First-principles data

AlPt3 in Pm-3m, (111) face | the study of adsorption in the RPA (on RPBE's orbitals and structures) | ΔE_RPA(top − best non-top site) for CO -0.03 eV | RPA energy of H at the top site relative to its most stable non-top site 0.18 eV